compound, space group, system, theory, remark, result
the reaction HCOOH* → CHOH* + O* on Mo(110) precovered with 1.1 PhMe per nm², -, 1.75 nm² cell, rev-vdW-DF2, this method missed its lab check on clean surfaces' barriers; any barrier to entering the layer is left out, transition-state energy referenced to the vapour-phase reactant -1.21 eV
rhombohedral LaAlO3, "R-3c, #167", beryllium incorporated on the lanthanum sublattice, r²SCAN, -, Bader charge of the Be atom in charge state +1 1.76 e; Bader charge of the Be atom in charge state -1 1.75 e
Ti5Si3, "P63/mcm, #193", "hydrogen diffusing interstitially, tunneling neglected, along the fastest direction [001]", r2SCAN + harmonic transition-state theory, not checked against measurements, "log10 diffusivity (m²/s, T = 100 °C) -12.4; log10 diffusivity (m²/s, T = 400 °C) -9.7; log10 diffusivity (m²/s, T = 800 °C) -8.4; diffusion E_a (local Arrhenius slope, 400 °C) 0.45 eV; log10 of the diffusion pre-exponential factor D_0 (m²/s) at 400 °C -6.3"
cyclo-C(O)CCHCH2CHCCH2CH2 adsorption structure on Pt(111), -, -, r2SCAN+rVV10//rev-vdW-DF2, the same calculation in rev-vdW-DF2 missed its lab check, "reaction energy to form it from the gases H2O, CH4 and H2 8.25 eV"
SiH2I2 on the Ni/Si-terminated (111) surface of NiSi at an initial I coverage of 5.2 atoms nm⁻², -, 1.16 nm² surface supercell, rev-vdW-DF2, it may split as it lands, d_I–Si of the adsorbed species 2.46 Å; d_Si–H of the adsorbed species 1.49 Å
"Nb_Mg-doped MgZnO2 (Pmc21) at 6.25% site fraction, 1.3×10²¹ Nb/cm³", -, "non-SOC calculation, ordered alloy host at its undoped r2SCAN lattice constants, periodic neutral impurity array", HSE06 on r2SCAN geometries, this method missed its lab check, calculated ΔE_g on doping (host-like band edges) -0.142 eV
"cation–anion codoped Pca2₁ Hf0.5Zr0.5O2 (La on 6.25% of cation sites, H on 3.12% of anion sites)", -, "fully relaxed, single Hf15Zr15La2O62H2 SQS", r²SCAN, -, "mean static relative permittivity at constant strain 23.9; long-axis (a) static dielectric constant, strain-clamped 20.8; b-axis static k value at fixed strain 25.5; static k value along the polar c axis at fixed strain 25.6"
reaction AlH2(acac)* → AlH(acac)* + H* on Al/Ru-terminated RuAl(110), -, acac: acetylacetonate, r2SCAN+rVV10//rev-vdW-DF2, the same calculation in rev-vdW-DF2 missed its lab check; the slab's lower magnetic state isn't used; the top lies below the separated reactants or products, forward activation barrier from the adsorbed reactant 0.05 eV; transition-state energy referenced to the vapour-phase reactant -4.19 eV